[transition-state theory on r²SCAN+rVV10] single Mo adatom on the Cu_0.75Ir_0.25 top layer of Cu(100) (remark: not checked against measurements; a lower route may have been missed; the adatom is metastable, as it's lower once it enters or rearranges the surface; functionals disagree on its spin; the added element's arrangement is assumed): rate per path of hopping in the easiest direction (25 °C) = 0.0026 s⁻¹, rate per path of hopping in the easiest direction (100 °C) = 3.6 s⁻¹, rate per path of hopping in the easiest direction (250 °C) = 14000 s⁻¹, rate per path of hopping in the easiest direction (400 °C) = 1.4e+06 s⁻¹
[r²SCAN+rVV10] one In atom on a free-standing pristine HfSe2 monolayer with the octahedral 1T structure, at the transition state for passing through: deformation energy of the sheet = 5.40 eV
[harmonic transition-state theory on RPBE//rev-vdW-DF2] reaction cyclo[CH2CH2CH2CH2CH2CH2]* → cyclo[CH2CH2CH2CH2CH2CH]* + H* on Al-terminated γ-TiAl(110) (remark: the reactant is unbound in this method, so this means little): log10 of the forward rate constant in s⁻¹ (200 °C) = -4.7, log10 of the forward rate constant in s⁻¹ (300 °C) = -1.7, log10 of the forward rate constant in s⁻¹ (400 °C) = 0.3
[scalar-relativistic PBE0] an isolated pair of neutral Ti and In atoms, lowest electronic state found, classical scattering by the repulsive part of the potential, by centre-of-mass energy (remark: not checked against measurements): momentum-transfer cross section (at 100 eV) = 4.47 Å², momentum-transfer cross section (at 300 eV) = 2.67 Å², momentum-transfer cross section (at 1000 eV) = 1.41 Å², momentum-transfer cross section (at 3000 eV) = 0.726 Å²
[transition-state theory on r²SCAN+rVV10] clean Ru(0001), reaction SiMe2(C2H4CF3)(NMe2) → C7H15F3NSi* + H* (by C-H scission; SiMe2(C2H4CF3)(NMe2) = (dimethylamino)dimethyl(3,3,3-trifluoropropyl)silane), 1.01 nm² cell, gas at 10 Pa (remark: this method missed its lab check on sticking probabilities; assumes that the H is carried off; crowded by its periodic images): log10 of the net rate per site in s⁻¹, ignoring competing reactions (150 °C) = 4.3, log10 of the net rate per site in s⁻¹, ignoring competing reactions (250 °C) = 4.2, log10 of the net rate per site in s⁻¹, ignoring competing reactions (350 °C) = 4.2, log10 of the net rate per site in s⁻¹, ignoring competing reactions (450 °C) = 4.1
[PBE0-D3(BJ)//ωB97X-D3(BJ)] the gas-phase dissociation CoCl(CO) → Co(CO) + Cl (remark: not checked against measurements): bond dissociation energy at 0 K = 4.74 eV
[r²SCAN+rVV10] freestanding single-vacancy graphene (one C removed) with one S atom on it, at the transition state for passing through: distance from the sheet's mid-plane = 0.06 Å, Bader charge of S = 0.52 e, magnetic moment in the PAW sphere of S = 0.00 μB, shortest distance from the guest S to the sheet's C = 1.63 Å, largest displacement of an atom of the sheet = 0.44 Å, deformation energy of the sheet = 1.49 eV
[r2SCAN] am-In2O3, In atom (bonded to 5 O; 3.24 Å from the defect) at interstitial H (charge +1; as a hydroxyl; nearest metals In at 2.6 Å, In at 2.7 Å, In at 2.8 Å, In at 2.9 Å and In at 3.1 Å) (remark: such values missed their lab check, which had only other elements; a learned potential made the glass): quadrupole coupling C_Q of ¹¹⁵In = -207 MHz, field-gradient asymmetry η = 0.50